Computed values

elemental silicon, nearest-neighbor Pt_Si–O_i pair, charge +1, spin 1/2, about Cs symmetry, nucleus: Si with 3 Si at 2.36 to 2.39 Å and 1 Pt at 2.37 Å, 2.37 Å from the atom with the most spin, mean of 2 alike by hybrid DFT (HSE06) (remark: probably depends on the cell's size; the isotropic part lacks core polarization) → smallest-magnitude principal value of the ²⁹Si hyperfine tensor -2.39 MHz, ²⁹Si principal hyperfine coupling constant (intermediate in magnitude) -3.65 MHz, ²⁹Si A-tensor eigenvalue of greatest magnitude -31.2 MHz
α-quartz silicon(IV) oxide, nearest-neighbor As_Si–F_i pair, charge +1, spin 1/2, about C1 symmetry, nucleus: Si with 4 O at 1.59 to 1.65 Å, 2.88 Å from the atom with the most spin by hybrid DFT (HSE06) (remark: the isotropic part lacks core polarization) → smallest-magnitude principal value of the ²⁹Si hyperfine tensor 11.2 MHz, ²⁹Si principal hyperfine coupling constant (intermediate in magnitude) 12.3 MHz, ²⁹Si A-tensor eigenvalue of greatest magnitude 13.8 MHz
4H-carborundum, nearest-neighbor P_Si–H_i pair, 4H polytype, charge +1, spin 1/2, on the hexagonal site of Si, about C3v symmetry, nucleus: Si with 4 C at 1.87 to 1.92 Å, 3.15 Å from the atom with the most spin, mean of 6 alike by hybrid DFT (HSE06) (remark: this charge is never the stable one; the isotropic part lacks core polarization) → smallest-magnitude principal value of the ²⁹Si hyperfine tensor -6.26 MHz, ²⁹Si principal hyperfine coupling constant (intermediate in magnitude) -6.67 MHz, ²⁹Si A-tensor eigenvalue of greatest magnitude -10.9 MHz
β-trisilicon tetranitride, nearest-neighbor C_Si–V_N pair, charge -2, spin 1/2, on the N site with 3 Si at a mean 1.74 Å, about C1 symmetry, nucleus: Si with 4 N at 1.72 to 1.77 Å, 3.05 Å from the atom with the most spin by hybrid DFT (HSE06) (remark: the isotropic part lacks core polarization) → smallest-magnitude principal value of the ²⁹Si hyperfine tensor -21.5 MHz, ²⁹Si principal hyperfine coupling constant (intermediate in magnitude) -21.8 MHz, ²⁹Si A-tensor eigenvalue of greatest magnitude -29.5 MHz